Simulation summary

| Compound | Theory | Remark | hop frequency per pathway for crossing the descending step at 25 °C [s⁻¹] | hop frequency per pathway for crossing the descending step at 100 °C [s⁻¹] | hop frequency per pathway for crossing the descending step at 250 °C [s⁻¹] | hop frequency per pathway for crossing the descending step at 400 °C [s⁻¹] |
|---|---|---|---|---|---|---|
| single Co adatom at a close-packed step of Rh(100) | transition-state theory on PBEsol | the same calculation in r2SCAN+rVV10 missed its lab check on barriers | 2.3e-09 | 4.2e-05 | 3.0 | 1500 |
| single Pd atom adsorbed at an A-type, square-microfaceted step of Pt(111) | transition-state theory on PBEsol | the same calculation in r2SCAN+rVV10 missed its lab check on barriers | 3900 | 220000 | 2.2e+07 | 2.9e+08 |
| adsorbed Mo monomer at a type-B step (triangular microfacet) on Pd(111) | transition-state theory on PBEsol | the same calculation in r2SCAN+rVV10 missed its lab check on barriers; the adatom is metastable, as it's lower once it enters or rearranges the surface; a lower route may have been missed; the program warned about an electronic state; functionals disagree on its spin | 7.6e-08 | 0.00075 | 27 | 9100 |
| adsorbed Cr monomer at a type-B step (triangular microfacet) on Ag(111) | transition-state theory on RPBE with r2SCAN+rVV10's prefactor | the same calculation in r2SCAN+rVV10 missed its lab check on barriers | 1.7e+06 | 2.8e+07 | 6.9e+08 | 4e+09 |
| adsorbed Zn monomer at a type-B step (triangular microfacet) on Ti(0001) | transition-state theory on RPBE with PBEsol's prefactor | the same calculation in r2SCAN+rVV10 missed its lab check on barriers | 830 | 69000 | 1.1e+07 | 1.8e+08 |
| single Rh adatom at a close-packed step of Al(100) | transition-state theory on r2SCAN+rVV10 | this method missed its lab check on barriers; the adatom is metastable, as it's lower once it enters or rearranges the surface | 2.8e+08 | 1.7e+09 | 1.3e+10 | 4.1e+10 |
| single Cu adatom at a close-packed step of Au(100) | transition-state theory on RPBE with r2SCAN+rVV10's prefactor | the same calculation in r2SCAN+rVV10 missed its lab check on barriers | 0.47 | 190 | 170000 | 7.7e+06 |
| a single Pt adatom at an A step (with a square microfacet) of Co(0001) | transition-state theory on r2SCAN+rVV10 with RPBE's prefactor | this method missed its lab check on barriers | 0.013 | 9.2 | 16000 | 970000 |
| single Ni adatom at a close-packed step of Ir(100) | transition-state theory on PBEsol with r2SCAN+rVV10's prefactor | the same calculation in r2SCAN+rVV10 missed its lab check on barriers; functionals disagree on its spin | 4.1e-08 | 0.00044 | 17 | 5900 |
| one adsorbed Zn atom at a B-type step (triangular, {111}-like step face) on Zn(0001) | transition-state theory on r2SCAN+rVV10 | this method missed its lab check on barriers; only a scale, as the barrier is under 3 kT | 7.8e+11 | 7.8e+11 | 7.9e+11 | 8e+11 |
| a single Zn adatom at an A step (with a square microfacet) of Cu(111) | transition-state theory on r2SCAN+rVV10 | this method missed its lab check on barriers | 2.2e+07 | 2.2e+08 | 3.1e+09 | 1.4e+10 |
| a single Ni adatom at a B step (with a triangular microfacet) of Os(0001) | transition-state theory on PBEsol with r2SCAN+rVV10's prefactor | the same calculation in r2SCAN+rVV10 missed its lab check on barriers | 32000 | 1.2e+06 | 7.9e+07 | 7.9e+08 |